Calculated properties

Calculations on Li2SrTa2O7 (I4/mmm) (+3% uniaxial strain along [001], other dimensions held) with PET-OMAD-S+D3(BJ) (machine-learned potential) yield a ΔE vs. the undeformed cell of 2.983 meV per atom and a uniaxial stress (+ tensile, − compressive) of 2.791 GPa.
With DFT (PBEsol), we obtain for triclinic Li2NiW2O8 (P-1, #2) ((010) plane strained biaxially by -1.5%) a largest Ni–ligand distance in the first coordination shell of 2.103 Å and a strain component in the direction normal to (010) of 1.181 %.
Calculations on ZrHfCN (Cm) (+2% biaxial strain in the (010) plane) with DFT (PBEsol) yield a N(E) within ~0.2 eV of EF of 0.256 states/eV per atom.
Calculations on cubic Hf3ZrC4 (Pm-3m, #221) with DFT (PBEsol) yield a N(E) within ~0.2 eV of EF of 0.130 states/eV per atom, a GH of 187.2 GPa, a Young's modulus (Voigt–Reuss–Hill average) of 449.6 GPa, an elastic modulus C11 of 536.8 GPa, an elastic modulus C12 of 107.8 GPa and an elastic modulus C44 of 170.8 GPa.
With PET-OMat-S (machine-learned potential), we obtain for tetragonal BST50 (BaSrTi2O6) (P4/mmm, #123) an atomic volume of 12.7 Å^3/atom.
With DFT (PBE), we obtain for rhombohedral BNbC2 (R3m, #160) a minimum optical phonon frequency ω_min at the Γ point (imaginary modes negative) of 160.8 cm^-1.
With DFT (PBEsol), we obtain for a 2D sheet of ScAsSe2Te (in the unit cell of ScSbSe2Te) (remark: doubtful) an ionization energy of 4.97 eV.
With MACE-MPA-0 (machine-learned potential), we obtain for cubic Si4C3Ge (P-43m, #215) an atomic volume of 12.8 Å^3/atom.
Calculations on NiAs-type titanium arsenide ((0001) plane strained biaxially by +1.6%) with optB86b-vdW (remark: without LO-TO splitting) yield a highest optical phonon frequency at Γ of 265 cm^-1.
Calculations on monoclinic Sc2GeSiO7 (Cm, #8) with rigid-ion Morse (force field) yield a bulk modulus B0 of 162 GPa.
With DFT-LDA, we obtain for orthorhombic IrCo6 (Cmcm, #63) (remark: doubtful: it includes the strain energy of another functional's geometry) an enthalpy of formation of 0.32 eV per atom.
Calculations on monoclinic Sn3SiO8 (C2/m, #12) with DFT (PBEsol) yield an atomic volume of 11.0 Å^3/atom.
Calculations on tetragonal Ba3Ru2O7 (I4/mmm, #139) (+1% strain applied along the [001] axis) with DFT (PBEsol) (remark: doubtful) yield a magnetic moment per atom of 0.17 μ_B/atom.
Calculations on orthorhombic Co2Ni3Si10 (Immm, #71) ([100]–[001] shear strain: +0.75%) with DFT (PBE) yield an average nearest-neighbor distance ⟨dNN⟩ of 2.319 Å, a shortest Ni nearest-neighbour distance of 2.336 Å and a largest Ni–ligand distance in the first coordination shell of 2.355 Å.
Calculations on GaAl2As3 (I-4m2) with DFT (PBEsol) yield an atomic volume of 22.9 Å^3/atom.
Calculations on WMo3S4Se4 (P3m1) (-2% biaxial strain in the (0001) plane) with r2SCAN+D3(BJ) yield an atomic volume of 18.5 Å^3/atom.